Simulation summary

PBEsol run on CdI2-type PdTe2, -1.5% uniaxial strain along [0001] (remark: without LO-TO splitting) finished: top optical phonon = 185 cm-1
r2SCAN run on NaAg2ScCl6 (space group R-3, rhombohedral), -2% uniaxial strain along [1-100] finished: energy relative to the unstrained cell = 0.855 meV/atom, uniaxial stress, positive in tension = -0.568 GPa
LDA run on AgBS2 (space group I-42d, tetragonal) finished: mean electron mass = 0.36 m_e
PBEsol run on Ti4ZnC2Sb (space group P-6m2) finished: calculated band gap = 0.00 eV